Computed values

clean rhodium (111) surface, reaction Hf(NMe2)4 → Hf(NMe2)3* + NMe2* (Hf(NMe2)4 = tetrakis(dimethylamido)hafnium) at a full inhibitor layer of (dimethylamino)trimethylsilane (bound by SiMe3(NMe2) → SiC5H14N* + ½ H2; 2.0 per nm²), 0.99 nm² cell, gas at 10 Pa
functional: transition-state theory on rev-vdW-DF2//r2SCAN+rVV10
remark: not checked against measurements; a surface atom is drawn up, over an unknown barrier; from a constrained structure, not a true saddle; its electronic state is in doubt; r2SCAN+rVV10's magnetism here may be an artefact; with estimated vibrations
log10 of the rate constant from the adsorbed state in s⁻¹ at 250 °C: -29.1

bare Co(0001), reaction CoCp(CO)2 → Co(CO)2* + C5H5* (CoCp(CO)2 = dicarbonyl(cyclopentadienyl)cobalt) at a full inhibitor layer of acetylacetone (enol) (bound by Hacac → C5H7O2* + ½ H2; 2.7 per nm²), less one molecule per cell,, 1.47 nm² cell, gas at 10 Pa
functional: transition-state theory on rev-vdW-DF2//r2SCAN+rVV10
remark: not checked against measurements; from a constrained structure, not a true saddle; other bonds change too; with estimated vibrations
log10 of the rate constant from the adsorbed state in s⁻¹ at 250 °C: 2.5